First-principles data

| compound | space group | case | theory | result |
|---|---|---|---|---|
| Ni3RhSb4Sr2 | No. 21 | Co on the Ni site (4-fold site), 1 in 9 | GGA-PBEsol | density of states N(E) averaged over approximately EF ± 0.4 eV 0.615 states/eV per atom; spin polarization near the Fermi level -3.17 %; total spin moment ms of the cell 1.484 μB; largest single-site spin moment (m_max) 1.030 μB |
| C3NNb6 | No. 146 | - | r2SCAN+D3(BJ) | density of states N(E) averaged over approximately EF ± 0.4 eV 0.420 states/eV per atom |
| Nb2Ti3 | No. 139 | - | vdW-DF | density of states N(E) averaged over approximately EF ± 0.4 eV 1.597 states/eV per atom |
| CaMg5Sc4 | No. 123 | neutral missing Mg atom (site 2 of 3), 40-atom cell | HSE06 | density of states N(E) averaged over approximately EF ± 0.4 eV 0.783 states/eV per atom |